crystal & symmetry & case & method & remark & result & expt. \\
\hline
BeZnO$_2$ & I$\bar{4}$2d & +1% biaxial strain in the (100) plane & SCAN+rVV10 & - & calculated minimum vertical band gap 3.244 eV & - \\
L12 Cu$_3$Ag & - & - & OFR2 & doubtful & mean carrier speed at the Fermi energy 8.520 10⁵ m/s & - \\
In$_2$Au$_3$As$_5$ & R3m & on the lattice of In2Au3Sb5 & PBEsol & - & DOS within ~0.2 eV of E$_F$ 0.680 states/eV per atom & - \\
YZrTaO6 & P42nm & - & r²SCAN & - & density ρ 6.463 g/cm³; average nearest-neighbor distance 2.033 Å; a-axis lattice constant 4.897 Å; cell parameter along the c axis 9.792 Å; mean distance d$_{avg}$ of the 6 nearest atoms from the Y site 2.253 Å & - \\
La$_2$NiZnSi$_2$ & Pmm2 & - & r²SCAN & - & E$_{form}$ -0.73 eV per atom & - \\
In$_2$Ga$_2$AlSb$_5$ & I$\bar{4}$m2 & - & PBEsol & - & V/N 31.1 Å³ per atom & - \\
LaAuSe$_2$ & Pnnm & on the lattice of LaAuS2 & HSE06 & - & calculated minimum vertical band gap 2.114 eV & - \\
TaZn & P4/mmm & - & r²SCAN & doubtful & unscreened plasma frequency along c 3.756 eV & - \\
Mg$_4$BiAsN$_6$ & Cm & on the lattice of Mg4BiSbN6 & r²SCAN & - & calculated minimum vertical band gap 1.468 eV & - \\
BaBeAsH & P3m1 & - & HISS+SOC & - & calculated band gap 2.27 eV & - \\
4H-SnSe$_2$ & - & - & r2SCAN+rVV10 & - & a-axis lattice constant 3.825 Å; cell parameter along the c axis 12.46 Å; density ρ 5.821 g/cm³; average nearest-neighbor distance 2.713 Å & SnSe2 (trigonal, P-3m1): density 6.01 g/cm³ \\
Ir$_2$Al$_2$Ge & P$\bar{3}$m1 & - & PBEsol & - & elastic stiffness c33 302.1 GPa; elastic stiffness c44 87.72 GPa; polycrystalline Poisson's ratio ν (Hill average) 0.321; polycrystalline longitudinal sound velocity 5.225 km s⁻¹; transverse elastic wave velocity in the polycrystal 2.681 km s⁻¹; Debye temperature from elastic constants 358.4 K & - \\
Eu$_2$Pd$_4$AsP$_3$ & Amm2 & - & HSE06 & - & DOS within ~0.2 eV of E$_F$ 0.314 states/eV per atom; spin polarization near E$_F$ 6.64 %; maximum local spin moment 6.909 Bohr magnetons & - \\
Rb$_2$AgInI$_4$ & P2/m & - & PBEsol & - & average electron effective mass 0.42 m0 & - \\
BaGa$_2$O$_4$ & Fd$\bar{3}$m & - & LDA & doubtful: it includes the strain energy of another functional's geometry & E$_{form}$ -2.20 eV per atom & - \\
Al3Ge & Pm-3m & - & PBEsol & - & electron-phonon resistivity at 300 K 6.8 μΩ·cm & - \\
Pb$_3$SnSeTe$_3$ & P4/mmm & +3% biaxial strain in the (001) plane & GAM & without LO-TO splitting & ω$_{max}$(Γ) 109 1/cm & - \\
LaMg & Cmcm & - & r²SCAN & - & wavenumber of the lowest-lying optical phonon at the Brillouin zone centre (negative if imaginary) -35.85 1/cm & - \\
SrZn2In & F-43m & on the lattice of SrMg2In & PBEsol & - & DOS within ~0.2 eV of E$_F$ 0.491 states/eV per atom; Drude ħω_p (rms average over x, y and z) 6.001 eV; product of resistivity and electron mean free path, averaged over directions 12.79 10⁻¹⁶ Ω m² & - \\
TiTaNb$_6$ & Amm2 & on the lattice of TiTaW6 & r²SCAN & - & electron-phonon resistivity at 300 K 32.4 μΩ·cm & - \\
Sn$_2$CGe & P$\bar{4}$m2 & - & r²SCAN & - & wavenumber of the lowest-lying optical phonon at the Brillouin zone centre (negative if imaginary) 47.30 1/cm & - \\
Li$_2$TiTeO$_6$ & R3 & - & PBEsol+DMFT & - & long-time d-shell moment in the paramagnet (maximum over sites) 0.000 Bohr magnetons; max. instantaneous d moment 1.153 Bohr magnetons & - \\
HfNi$_5$ & Cmmm & +1.5% biaxial strain in the (100) plane & TASK & doubtful: the average over energy may be far from the value at the Fermi level itself, and can even change the other way & DOS within ~0.2 eV of E$_F$ 0.933 states/eV per atom & - \\
KGaSe$_2$ & I$\bar{4}$2d & - & LDA & - & wavenumber of the lowest-lying optical phonon at the Brillouin zone centre (negative if imaginary) 45.97 1/cm & - \\